First-principles data

When a C atom (in a molecule with no bond to the surface; bonded to 3 H and C; C-C 1.52 Å) of intact adsorbed Hf(NEtMe)4 on (101) surface of α-cristobalite SiO2 with a single-silanol density of 4.9 nm⁻² (coverage = 0.61/nm2) is calculated with HSE06 ΔSCF on r2SCAN+rVV10 geometries (remark: its lab check passed, but had no case like this; at best metastable, as a reacted form is lower), the C 1s XPS binding energy referred to the vacuum level of the surface before adsorption and calibrated to a single measured peak is 290.45 eV.